- otherwise H-covered Si(001)-2×1, band of the antisymmetric Si-H stretch of SiH3 bonded to Si (2 modes per cell) at the reacting site after the step Si2H6(g) → SiH3* + SiH3* (at the two atoms of one dimer (bare Si and bare Ge)), 2.4 nm² cell: rev-vdW-DF2 (remark: the product may have lower forms) mean bond length ⟨r⟩ of the stretching bonds 1.498 angstrom